Computed values

unmodified gold (111), ordered monolayer of the phosphonic acid C2H7O3P (R-PO(OH)2 → RPO3H* + ½ H2, R = ethyl), areal density 3.92 nm⁻², 2-molecule supercell | r²SCAN+rVV10 on rev-vdW-DF2 geometries (remark: not checked against measurements; without the herringbone reconstruction) | average reaction energy per adsorbate (uncoated surface and gas as reference, negative = favourable) -0.66 eV | substrate workfunction (WF) before SAM deposition 5.30 eV
near-interface V_Si at SiO2/4H-SiC(1-100), at a depth of 2.8 Å in the 4H-SiC from interface 1, site bound to 4 C | DFT-HSE06 (remark: one site in one model; this method missed its lab check) | ε(-2/-3) − E_VBM, a-SiO2 5.05 eV | (-2/-3) charge transition level below the CBM of amorphous SiO2 2.43 eV
amorphous indium gallium oxide with an atomic In:Ga ratio of 2:1, Ga atom (bonded to 6 O at 1.87 to 2.15 Å), sample 4, generated by quenching, no defect introduced | HSE06 on r²SCAN geometries (remark: such values missed their lab check; a learned potential made the glass) | C_Q (e²qQ/h) of ⁷¹Ga -13.4 MHz
RhSi (Pnma), Al-on-Si substitution | RPBE on r²SCAN geometries (remark: not checked against measurements) | dissolution energy of Al with elemental bulk Al and Si as reference states 0.15 eV
unsupported (110) slab of rutile TiO2 (space group P42/mnm) containing 6 cation layers, 2×1 in-plane supercell, bare slab, 1 Sr replacing Ti plus 1 O vacancy in a 38 Å² cell, dopants in the topmost cation layer | r²SCAN+rVV10 (remark: not checked against measurements) | solution energy (taking up rock-salt SrO and giving off rutile TiO2) -0.499 eV per Sr | vacuum-level offset of the doped film minus that of the undoped film (dopant-side face relative to the opposite face) -1.15 eV
As vacancy near the heterointerface of Al0.25Ga0.75As grown pseudomorphically on GaAs(001), distance from interface 1 into GaAs = 9.2 Å, 4 bonds to Ga | DFT-HSE06 (remark: one site in one model; one charge is only metastable; this method missed its lab check) | ε_vert(+2→+1) − E_VBM(GaAs) 0.39 eV | Franck-Condon shift in the final state of the +2 → +1 charge transition 0.62 eV | total mass-weighted displacement, +2/+1 11.6 amu^½ Å
VSi2 (P6_222), B substituting for V in an off-center position | RPBE (remark: not checked against measurements; only metastable, as the same atoms are lower as a pair) | E_f − E_f,min for B sites, Si-rich limit bounded by zero native defect formation energy 0.80 eV
the reaction HCOOH* → HCO* + OH* on Rh(111) precovered with 1.3 hfac per nm², 1.57 nm² cell, hfac: hexafluoroacetylacetonate | optB88-vdW//rev-vdW-DF2 (remark: the same calculation in rev-vdW-DF2 missed its lab check on clean surfaces' barriers; the barrier may be too high, as the path starts above the reactants' lowest state; any barrier to entering the layer is left out) | apparent activation barrier, referenced to the gas-phase reactant -0.39 eV
Si–O bond cleavage in Si(OSiH3)3-OSiH3 (a cluster model of SiO2) by aqueous F⁻ in the presence of NH4⁺, reactants plus 3 explicit H2O, preformed etchant complex conc. 1 M, associative mechanism | r²SCAN-D4/SMD//B3LYP-D4 (remark: this method missed its lab check) | complexation free energy at 25 °C (reactant complex minus separated reactants) 37.0 kJ/mol | relative Gibbs energy of TS1 (Si-F formation, 25 °C, separated reactants taken as zero) 43.9 kJ/mol | relative Gibbs energy of the intermediate adduct (25 °C, separated reactants taken as zero) 29.4 kJ/mol | G_rel(TS2) at 25 °C (Si–O bond rupture, isolated reactants = 0) 75.1 kJ/mol | ΔG(separated reactants → product complex) at 25 °C 37.7 kJ/mol
ferroelectric LiNbO3, Gd-on-Li substitution | DFT-HSE06 (remark: a further charge may be stable) | max. stable charge state q 2 e | q_min (lowest stable charge state) 0.00 e
amorphous In-Zn oxide (In:Zn = 1:3), O atom (bonded to 2 In and 2 Zn; to 1 In and 2 Zn without the defect; 3.99 Å from the defect) at an O vacancy holding two H (charge 0; as two H on metals; the missing O was bonded to 1 In and 3 Zn; nearest metals In at 2.0 Å, Zn at 2.1 Å, Zn at 2.1 Å, Zn at 2.3 Å and In at 3.3 Å) | DFT-r2SCAN (remark: such values missed their lab check; a learned potential made the glass) | ¹⁷O quadrupole coupling constant (C_Q) -1.67 MHz | asymmetry η_Q of the quadrupole coupling tensor 0.67
amorphous indium gallium zinc oxide with an atomic ratio of In:Ga:Zn = 2:1:2, Zn atom (bonded to 4 O; 3.78 Å from the defect) at an O vacancy (charge +2; the missing O was bonded to 2 In and 1 Zn; nearest metals In at 2.3 Å, Zn at 2.6 Å, Zn at 2.8 Å, In at 2.9 Å and Zn at 3.2 Å) | LAK on r²SCAN geometries (remark: such values missed their lab check; a learned potential made the glass) | nuclear quadrupole coupling constant C_Q of ⁶⁷Zn 30.8 MHz
gaseous Ni(Me-amd)2, name: bis(N,N'-dimethylacetamidinato)nickel | r²SCAN-D4//ωB97X-D3(BJ) | electronic energy of the triplet state with respect to the singlet state 0.39 eV
bare Co(0001), Ti atom (in Cl3Ti; bonded to 3 Cl, and to 2 Co of the surface) of the adsorbed product of the step TiCl4 → TiCl3* + Cl*, coverage 1.19 per nm² | r²SCAN+rVV10 (remark: the product may have lower forms) | smallest bond length d(Ti–Cl) 2.28 angstrom | Ti-Cl bond length (max) 2.29 angstrom | distance from Ti to the nearest surface Co atom 2.14 angstrom | distance from Ti to the farthest surface Co atom bonded to it 3.05 angstrom | height h above the top non-H atom of the adsorbate-free slab 2.0 angstrom
Si vacancy near the interface of a HfO2/SiO2 stack on Si(001), 3.0 Å into the silicon beneath its SiO2-covered top (001) surface (interface 1), position bonded to 4 Si | DFT-HSE06 (remark: one site in one model) | M_tot (spin) for charge state -2 0.00 μ_B | shortest Si-Si distance across the vacancy in charge state -2 2.57 angstrom
amorphous gallium zinc oxide with an atomic Ga:Zn ratio of 1:1, 10 O atoms (those within 4 Å of the defect) at an O vacancy (charge +2; the missing O was bonded to 3 Ga; nearest metals Ga at 1.8 Å, Ga at 2.2 Å, Ga at 2.5 Å, Zn at 2.9 Å and Zn at 3.8 Å) | DFT-r2SCAN (remark: not checked against measurements; a learned potential made the glass; includes a lasting rearrangement of the glass; without the cell's charged background, about 0.2 eV higher per unit of positive charge) | mean O 1s ΔBE (initial state, same atoms, defective minus defect-free) 0.15 eV